Computed values

formula & symmetry & system & method & remark & result \\
\hline
OsTlBr6 & R-3m & - & DFT-PBEsol & - & density 6.101 g/cm³; mean distance to the nearest neighbour 2.568 Å; lattice constant a 9.924 Å; lattice constant c 8.368 Å; mean distance from the Br site to its first shell of neighbours 2.449 Å \\
NbWMoSe6 & P3m1 & - & rVV10 & - & density of states within about 0.2 eV of the Fermi level 0.343 states/eV per atom; shear modulus (Hill average) 29.52 GPa; Young's modulus (Hill average) 74.03 GPa; elastic constant C11 156.5 GPa; elastic constant C12 44.35 GPa; elastic constant C13 16.87 GPa \\
Zr2OsCo & R-3m & +1.5% biaxial strain in the (110) plane & DFT-PBEsol & not the ground state & calculated band gap 0.00 eV \\
IrNi4 & I4/mmm & - & DFT-HSE06 & doubtful: it includes the strain energy of another functional's geometry & formation energy 0.02 eV per atom \\